Computed values

We ran PBEsol+SOC on MnCr2SnO6 (space group R3) and found that its net magnetic moment is 0.10 μB per atom.
We ran evGW@r2SCAN on Ge3SiC4 (space group P-6m2) (+2% uniaxial strain along [11-20], other dimensions held) and found that its calculated smallest direct gap is 2.141 eV.
We ran r²SCAN on Na3Mn2SbO6 (space group C2/m) and found that its largest spin moment on one atom is 4.501 μB.
When ZrW2MoSe3S5 (space group Pm) (+1% uniaxial strain along [100], other dimensions held) is calculated with rev-vdW-DF2, the calculated band gap is 0.00 eV.